formula & space group & system & theory & remark & result & expt. \\
\hline
Ga2 Ir3 La3 & Cmcm & (0 1 0)-oriented surface, 11.8 Å film & HSE06 hybrid DFT & - & theoretical band gap 0.00 eV & - \\
Ni2 Pt1 Si4 & R-3m & - & r2SCAN meta-GGA & - & lattice parameter along the a axis 3.667 Å; unit cell dimension c 24.44 Å; density ρ 7.436 g/cm3; avg. NN distance r$_{NN}$ 2.339 Å; separation of the closest pair of atoms 2.274 Å & - \\
Ba1 In2 Ir1 & Cmcm & (1 1 0)-oriented surface, 4.1 Å film & DFT (PBEsol) & - & density of states N(E) averaged over approximately E$_{F}$ ± 0.2 eV 0.548 states/eV per atom & - \\
Pt1 Ta1 Te5 & Cmcm & - & vdW-DF & - & density of states N(E) averaged over approximately E$_{F}$ ± 0.4 eV 0.281 states/eV per atom & - \\
Be1 Cs1 Cu1 S2 & Cmme & gallium dopant on a beryllium site, 1 in 8 & rVV10 & doubtful: it includes the strain energy of another functional's geometry & substitution energy E$_{sub}$ 2.13 eV & - \\
C15 CaPd$_{2}$ & Fd-3m & - & r2SCAN meta-GGA & - & density of states N(E) averaged over approximately E$_{F}$ ± 0.4 eV 0.454 states/eV per atom & - \\
Co (cobalt) & Fm-3m & - & DFT-LDA & - & total magnetic moment per atom 1.59 μB per atom & saturation moment per atom = 1.75 μB (fcc, 0 K) \\
Sr$_{2}$CeO$_{4}$ (distrontium cerate) & Pbam & (0 1 0)-oriented surface, 5.1 Å film & HISS+SOC & - & E$_{vac}$ − E$_{CBM}$ 1.01 eV & - \\